First-principles data

| compound | system | theory | remark | residual outward Ek of escaped W (est., E_recoil = 14.09 eV) [eV] | residual outward Ek of escaped W (est., E_recoil = 14.96 eV) [eV] | residual outward Ek of escaped W (est., E_recoil = 16.22 eV) [eV] |
|---|---|---|---|---|---|---|
| initially clean W(110) surface with O at a coverage of 7.1 × 10¹⁴ cm⁻² | recoil ejection of W from the surface, kick along the outward normal to the W atom, which has 10 W-W and 2 W-O bonds to the surface and lies 1.15 Å below the highest atom, 0.85 nm² cell at 0 K | r2SCAN molecular dynamics | not checked against measurements; the free atom's calculated spin isn't the real one's | 0.50 | 1.30 | 2.15 |